* Au2 Ba3 Ga4 (space group C2/m, #12): DFT-r2SCAN reflectance (450 nm) 34 %, reflectance (550 nm) 56 %, reflectance (633 nm) 57 %, reflectance (650 nm) 58 %
* Pa3P4 (space group I-43d): DFT-r2SCAN reflectance (450 nm) 49 %, reflectance (550 nm) 52 %, reflectance (633 nm) 45 %, reflectance (650 nm) 44 %
* Ga2 In1 Zr1 (space group P4/mmm, #123): DFT-r2SCAN reflectance (450 nm) 60 %, reflectance (550 nm) 60 %, reflectance (633 nm) 60 %, reflectance (650 nm) 61 %
* Ca1 La1 Se4 Sr2 (space group P2/m, #10): r2SCAN+rVV10 reflectance (450 nm) 14 %, reflectance (550 nm) 10 %, reflectance (633 nm) 7 %, reflectance (650 nm) 7 %
* Ir5 Nb1 Ti6 (space group Immm, #71): DFT-r2SCAN reflectance (450 nm) 53 %, reflectance (550 nm) 62 %, reflectance (633 nm) 62 %, reflectance (650 nm) 62 %
* Cu2 Se1 Sn1 Te3 Zn1 (space group Cm, #8): r2SCAN+rVV10 reflectance (450 nm) 32 %, reflectance (550 nm) 31 %, reflectance (633 nm) 28 %, reflectance (650 nm) 28 %
* Au1 Cu2 Pd2 (space group C2/m, #12): DFT-r2SCAN reflectance (450 nm) 54 %, reflectance (550 nm) 59 %, reflectance (633 nm) 63 %, reflectance (650 nm) 64 %
* As1 Pd1 Pt5 (space group P4/mmm, #123): DFT-r2SCAN reflectance (450 nm) 57 %, reflectance (550 nm) 62 %, reflectance (633 nm) 62 %, reflectance (650 nm) 63 %
* LaY2Sn (space group P4/mmm): DFT-r2SCAN reflectance (450 nm) 44 %, reflectance (550 nm) 53 %, reflectance (633 nm) 55 %, reflectance (650 nm) 56 %
* Au3 Ba3 Cu1 (space group Imm2, #44): DFT-r2SCAN reflectance (450 nm) 40 %, reflectance (550 nm) 49 %, reflectance (633 nm) 49 %, reflectance (650 nm) 50 %
* Ca4 In3 Zn1 (space group P4/mmm, #123): DFT-r2SCAN reflectance (450 nm) 58 %, reflectance (550 nm) 55 %, reflectance (633 nm) 61 %, reflectance (650 nm) 62 %
* Ga1 La2 Mg1 N1 (space group P4/mmm, #123): DFT-r2SCAN reflectance (450 nm) 47 %, reflectance (550 nm) 49 %, reflectance (633 nm) 54 %, reflectance (650 nm) 55 %